When a 2D sheet of indium monotelluride (InTe) (P63/mmc) (2 layers) is calculated with PBE+D3(BJ), the electron effective mass m* is 0.32 m_0.

We ran rev-vdW-DF2 on a 2D sheet of ordered W0.5Mo0.5S2 (Pmmn) (2 layers) (remark: doubtful) and found that its electron effective mass m* is 0.79 m_0.

We ran r2SCAN on AlB2N3 (I-4m2) (remark: doubtful) and found that its electron effective mass m* is 0.42 m_0.

When ZrHfGe2O8 (P422) is calculated with r2SCAN (remark: doubtful), the electron effective mass m* is 1.54 m_0.